Simulation summary

According to r2SCAN+U, tetragonal CmVO4 (I41/a, No. 88) (remark: without scattering by spins) has a lattice thermal conductivity along a at 600 K by the Boltzmann equation in r2SCAN+U of 3.31 W/(m K), a lattice thermal conductivity along b at 600 K by the Boltzmann equation in r2SCAN+U of 3.31 W/(m K), a lattice thermal conductivity along c at 600 K by the Boltzmann equation in r2SCAN+U of 2.67 W/(m K), a lattice thermal conductivity in its best direction at 600 K by the Boltzmann equation in r2SCAN+U of 3.31 W/(m K) and a mean lattice thermal conductivity with one isotope of each element at 600 K by the Boltzmann equation in r2SCAN+U of 3.09 W/(m K). At the r2SCAN+rVV10 level, rhombohedral Ni3Ca2Ge (R-3m, No. 166) shows a calculated band gap of 0.00 eV.